Formula & Space group & Case & Functional & Conduction-band effective mass [m_0] & expt. \\
\hline
gallium aluminum nitride (GaAlN₂) & No. 129 & same cell size and shape as ScAlN₂ & DFT-PBEsol & 0.29 & - \\
Sr2ZnN2 & I4/mmm & +0.75% biaxial strain in the (001) plane & vdW-DF-C09 & 0.33 & - \\
cubic barium difluoride & No. 225 & +3% uniaxial strain parallel to [110] & DFT-PBE & 0.48 & - \\
magnesium zinc oxide (MgZnO₂) & No. 123 & (001) in-plane biaxial strain of -1.2% & MS2 & 0.24 & - \\
Rb₄I₃F & No. 221 & - & WC & 0.37 & - \\
indium monophosphide & - & -3% uniaxial strain parallel to [001] & DFT-PBEsol & 0.05 & unstrained InP (cubic, F-43m): electron mass 0.08 m_e \\
magnesium sulfide (MgS₂) & No. 205 & - & LAK & 0.78 & - \\
Al₂BP₃ & No. 119 & - & optB86b-vdW & 0.34 & - \\
beryllium telluride & No. 216 & - & PBE+D3(BJ) & 0.29 & - \\
yttrium aluminum nitride (YAlN₂) & No. 156 & (0001) in-plane biaxial strain of +2% & rSCAN & 0.25 & - \\
antifluorite dipotassium telluride & - & - & DFT-PBEsol & 0.29 & - \\
GeSiO4 & I-4 & - & DFT-PBEsol & 0.55 & - \\